Computed values

Q: What does r2SCAN+rVV10 give for rhombohedral ZrScN2 in R-3m?
A: The average surface energy of the equilibrium crystal shape is 1.738 J m⁻², the percentage area of the main crystallographic form in the equilibrium habit is 100 %, the flatness of the Wulff construction is 1, the elongation of the crystal's equilibrium form is 1, the degree of sphericity of the equilibrium crystal habit is 0.81 and the formation energy of a 5-nanometer particle is -1.986 eV/atom.

Task: estimate the HSE06 result for tetragonal In2ZnGeN4 in I-42m.
Answer: HSE06 hole complexity factor 2.3, minimum effective mass of holes over all directions at the HSE06 level 0.93 m_e, largest eigenvalue of the HSE06 hole effective mass tensor 0.96 m_e, HSE06 minimum direct VB1–VB2 splitting near the VBM 0.01 eV, assured hole Fermi surface complexity factor (HSE06) 2.3 and assured m*_DOS,h (HSE06) 1.63 m_e

Task: estimate the r2SCAN+rVV10 result for monoclinic Zn3Te2Se in Cc.
Answer: theoretical electronic band gap 1.70 eV

Q: What does r2SCAN+rVV10 give for Ca4NCl5 in C2/m?
A: The heat of formation is -2.40 eV/atom.

Task: estimate the r2SCAN result for tetragonal Ti2CsOSe2 in P4/mmm.
Answer: mean atomic volume 22.4 A^3/atom

Q: What does HSE06 give for tetragonal Ho2Ge2O7 (remark: 4f levels left out)?
A: The theoretical smallest direct gap is 5.77 eV and the theoretical band gap with SOC is 5.77 eV.

Q: What does PBEsol give for triclinic In8Bi8NdSr7Ba8O48 in P1 (remark: 4f levels left out)?
A: The theoretical electronic band gap is 0.00 eV.

Q: What does r2SCAN give for orthorhombic Ni2Si in Pnma?
A: The modulus of elasticity in shear is 73 GPa and the modulus of elasticity in tension is 197 GPa.
When it is measured, the Young's modulus is 160.88 GPa.

Q: What does r2SCAN+D4 give for Zn8P8TeSe8S15 in P1?
A: The mean atomic volume is 21.6 A^3/atom.

Q: What does r2SCAN+D4 give for tetragonal Ta3Te2 in I4/mmm?
A: The crystal density is 11.72 g/cm3, the decomposition energy (negative if stable) is 25 meV atom⁻¹ and the density of states at the Fermi level is 0.46 per eV per atom.

Q: What does r2SCAN give for the cubic Bi7Ni8WY8 (3 1 0) surface in F-43m?
A: The specific surface energy is 1.21 J m⁻².

Task: estimate the r2SCAN, against HSE06's band edges result for a vacancy on the Bi sublattice in trigonal Bi2BaO6 in P-31m.
Answer: donor CTL below the CB minimum 1.19 eV and depth of the defect's deepest level from the nearer band edge 1.19 eV

Task: estimate the r2SCAN result for orthorhombic In3SbS2 in Immm.
Answer: crystal density 5.99 g/cm3, decomposition energy (negative if stable) 127 meV atom⁻¹, crystal binding energy relative to isolated atoms 3.03 eV/atom and density of states at the Fermi level 0.24 per eV per atom

Task: estimate the r2SCAN+U result for Gd2FeSbO7 in Imma.
Answer: modulus of elasticity in shear 98 GPa and modulus of elasticity in tension 250 GPa

Task: estimate the r2SCAN result for tetragonal RuIn31O32 in I4mm.
Answer: theoretical electronic band gap 0.22 eV

Q: What does r2SCAN give for orthorhombic La4O4Se3 in Amm2?
A: The crystal density is 6.11 g/cm3, the decomposition energy (negative if stable) is -37 meV atom⁻¹ and the crystal binding energy relative to isolated atoms is 6.28 eV/atom.
Experimentally, it has a density of 6.1 g/cm³ (single crystal, X-ray diffraction).

Task: estimate the HSE06 result for cubic Ge3P4 in P-43m.
Answer: heat of formation 0.03 eV/atom

Task: estimate the r2SCAN+rVV10 result for monoclinic ZnCd2Hg2Te5 in C2.
Answer: heat of formation -0.37 eV/atom

Task: estimate the the study of adsorption in the RPA (on RPBE's orbitals and structures) result for the cubic BeRu2Ge (1 1 0) surface in Fm-3m.
Answer: E_top − E_other for CO (RPA, most favorable other site) -0.10 eV

Task: estimate the r2SCAN result for the rhombohedral TiZr3Nd4O14 (10-17) surface in R-3m.
Answer: specific surface energy 1.27 J m⁻²

Task: estimate the PBEsol result for the hexagonal Al3Zr5N (0001) surface in P63/mcm.
Answer: specific surface energy 1.99 J m⁻²

Q: What does the study of adsorption in HSE06 (starting from r2SCAN's structures) give for the hexagonal Ir2B3 (10-10) surface in P63/mmc?
A: The Ead of H using HSE06 is -0.045 eV.

Task: estimate the r2SCAN result for the orthorhombic IrFeEr (0 1 1) surface in Imma.
Answer: specific surface energy 2.11 J m⁻²

Task: estimate the r2SCAN result for the orthorhombic InTi3O (1 3 0) surface in Cmcm (remark: on (130), next to Ti).
Answer: Ea(H2* dissociation, r2SCAN) 0.10 eV and r2SCAN transition-state energy for H2 dissociation -0.50 eV